DFT results

| Crystal | Space group | Theory | Result |
|---|---|---|---|
| I4Na2O15U | C2, monoclinic | r²SCAN | electron occupation of the 6d subshell per uranium atom 1.7; uranium 6d band centre (filled states only, valence band top at zero) -3.19 eV; electron occupation of the 5f subshell per uranium atom 2.6; uranium 5f band centre (filled states only, valence band top at zero) -1.55 eV; electron occupation of the 5p subshell per iodine atom 2.2; iodine 5p band centre (filled states only, valence band top at zero) -4.81 eV |
| CaMnPtGe2 | I-4m2 | r²SCAN | electron occupation of the 4p subshell per germanium atom 3.4; band center ε_4p − EF of occupied Ge states -3.40 eV |
| Co3LaP2 | Pmmn, orthorhombic | r²SCAN | electron occupation of the 5d subshell per lanthanum atom 2.5; band center ε_5d − EF of occupied La states -3.30 eV; electron occupation of the 4f subshell per lanthanum atom 0.3; band center ε_4f − EF of occupied La states -1.97 eV; electron occupation of the 3d subshell per cobalt atom 7.9; band center ε_3d − EF of occupied Co states -1.99 eV |
| Gd5La3O12 | I212121, orthorhombic | r²SCAN | electron occupation of the 4f subshell per gadolinium atom 7.1; gadolinium 4f band centre (filled states only, valence band top at zero) -2.03 eV; electron occupation of the 2p subshell per oxygen atom 4.8; oxygen 2p band centre (filled states only, valence band top at zero) -1.41 eV |
| CrHfLiSe4 | P2/m, monoclinic | r²SCAN | electron occupation of the 3d subshell per chromium atom 4.7; chromium 3d band centre (filled states only, valence band top at zero) -2.22 eV; electron occupation of the 5d subshell per hafnium atom 2.6; electron occupation of the 4p subshell per selenium atom 4.7; selenium 4p band centre (filled states only, valence band top at zero) -2.73 eV |
| Au3InSn | P21/m, monoclinic | r²SCAN | electron occupation of the 5s subshell per tin atom 1.7; band center ε_5s − EF of occupied Sn states -6.90 eV; electron occupation of the 5p subshell per tin atom 2.5; band center ε_5p − EF of occupied Sn states -3.80 eV |
| β-titanium tribromide | P63/mcm, hexagonal | r2SCAN+U+rVV10 | electron occupation of the 3d subshell per titanium atom 2.5; titanium 3d band centre (filled states only, valence band top at zero) -2.38 eV; electron occupation of the 4p subshell per bromine atom 5.4; bromine 4p band centre (filled states only, valence band top at zero) -2.74 eV |
| AsSc4Te4 | C2/m, monoclinic | r2SCAN+rVV10 | electron occupation of the 5s subshell per tellurium atom 1.8; band center ε_5s − EF of occupied Te states -11.76 eV; electron occupation of the 5p subshell per tellurium atom 4.6; band center ε_5p − EF of occupied Te states -3.36 eV |
| Ca2Co2GaC | Immm | r²SCAN | electron occupation of the 2p subshell per carbon atom 3.7; band center ε_2p − EF of occupied C states -3.12 eV |
| C4H6N8O8 | P21, monoclinic | r2SCAN+rVV10 | electron occupation of the 2p subshell per carbon atom 2.6; carbon 2p band centre (filled states only, valence band top at zero) -5.99 eV; electron occupation of the 1s subshell per hydrogen atom 0.6; hydrogen 1s band centre (filled states only, valence band top at zero) -5.27 eV; electron occupation of the 2p subshell per oxygen atom 4.4; oxygen 2p band centre (filled states only, valence band top at zero) -2.78 eV |
| Bi2In3Mg8 | Cmmm, orthorhombic | r²SCAN | electron occupation of the 6p subshell per bismuth atom 4.8; band center ε_6p − EF of occupied Bi states -3.04 eV |
| CrIr2 | Pnma | r²SCAN | electron occupation of the 3d subshell per chromium atom 5.0; band center ε_3d − EF of occupied Cr states -2.25 eV; electron occupation of the 5d subshell per iridium atom 7.8; band center ε_5d − EF of occupied Ir states -3.82 eV |